Simulation summary

ScInSi2O7 (space group C2) | r2SCAN (remark: doubtful: it includes the strain energy of another functional's geometry) | energy of mixing from In2Si2O7 and Sc2Si2O7 in the C2/m structure 2.981 meV/atom